{"compound": "(2×1)-reconstructed Si(001) slab with the remaining surface sites capped by Cl atoms", "system": "reaction SnH4(g) → SnH3* + H* (dissociative adsorption) at the two atoms of one dimer (bare Si and bare Si), 2.36 nm² cell", "method": "HSE06-D3(BJ)//r²SCAN+rVV10 with a ωB97M-V cluster correction", "remark": "r2SCAN+rVV10 missed its lab check on barriers", "barrier height ΔE‡ referenced to the adsorbed reactant state [eV]": 0.04, "energy of the transition state with respect to the infinitely separated reactants [eV]": -0.92, "ΔE‡_rev [eV]": 1.89}
{"compound": "α-cristobalite SiO₂(101) with single silanols (one OH per surface Si) at 4.9 per nm²", "system": "reaction O-Hf(OMe)3* + H2O → O-Hf(OH)(OMe)2* + MeOH (co-reactant's ligand exchange; following O-H* + Hf(OMe)4 → O-Hf(OMe)3* + MeOH; the grafted Hf is bonded to one O and one OH of the surface), 1.63 nm² cell", "method": "r²SCAN+rVV10", "remark": "this method missed its lab check on barriers", "forward reaction barrier from the adsorbed state [eV]": 0.34, "TS energy vs. separated reactants [eV]": -0.59, "activation energy of the reverse reaction starting from the adsorbed products [eV]": 0.20, "energetic span δE, max(Ej − Ei) with state j after state i, desorption included [eV]": 0.96}
{"compound": "clean W(110) surface", "system": "reaction C4H9* → C4H8 + H* at a full inhibitor layer of butanethiol (bound by BuSH → C4H9* + S* + ½ H2; 2.7 per nm²), 1.48 nm² cell", "method": "RPBE//r²SCAN+rVV10", "remark": "r2SCAN+rVV10 missed its lab check on layers' densities and losses", "activation energy [eV]": 0.37, "E_rxn, adsorbed final state [eV]": 0.15, "reaction energy ΔE, products fully separated [eV]": -0.12, "energy required to desorb the gaseous product [eV]": -0.27}
{"compound": "clean Mo(110) surface", "system": "etch step HF(g) → F (on 3 Mo) + H (on 3 Mo) (HF breaking its H-F bond), 1.12 nm² cell", "method": "r²SCAN+rVV10", "remark": "not checked against measurements", "intrinsic barrier from the adsorbed state [eV]": 0.12, "ETS relative to the separated reactants [eV]": -0.29, "backward reaction barrier [eV]": 1.98}
{"compound": "NiAl(110) surface carrying 4.3 F atoms per nm² on its terrace", "system": "etch step *AlF2 + *F → AlF3(g) (the Al is an adatom, and takes F from the terrace), 0.92 nm² cell", "method": "r²SCAN+rVV10", "remark": "not checked against measurements; the saddle may be that of another motion", "activation barrier [eV]": 0.05, "Ea,rev (from the adsorbed products) [eV]": 0.80, "highest overall barrier between any state and a later state, with the desorption step counted [eV]": 2.19}
{"compound": "AlN(0001), with NH2 on three in four of the top Al atoms and NH3 on the rest", "system": "reaction Mo(C6H6)2 → Mo(C6H6)* + C6H6, 1.00 nm² cell", "method": "optB88-vdW//r²SCAN+rVV10", "remark": "r2SCAN+rVV10 missed its lab check on barriers; a lower path may exist; from a constrained structure, not a true saddle; the polar slab has an unscreened field", "transition-state energy relative to the adsorbed state [eV]": 1.82}
{"compound": "β-Si₃N₄(0001) with 6.0 Si-H/nm² and 6.0 NH/nm²", "system": "reaction Si-H* + HfCl4 → Si-Cl* + HfHCl3, 1.50 nm² cell", "method": "optB88-vdW//r²SCAN+rVV10", "remark": "r2SCAN+rVV10 missed its lab check on barriers", "transition-state energy relative to the adsorbed state [eV]": 1.64, "apparent activation energy relative to the separated reactants [eV]": 0.90}
{"compound": "SiCO glass without hydrogen (carbon content 9 at.%, represented by Si₄₂C₁₀O₆₄)", "system": "reaction Si-C + NH3 → Si-NH2 + H-C of one molecule with one Si-C bond, mean over 3 typical bonds", "method": "rev-vdW-DF2 on r²SCAN+rVV10 geometries", "remark": "barely checked against measurements; the glass is a bond-switching model; probably about 0.2 eV too low, to judge by coupled cluster on molecules; includes the molecule's move from another atom, where it may react more easily", "transition-state energy above the molecule's lowest state beside the bond [eV]": 2.62}